- CsBaAs (P6₃/mmc, hexagonal): r2SCAN+rVV10 net spin moment 0.00 μ_B/atom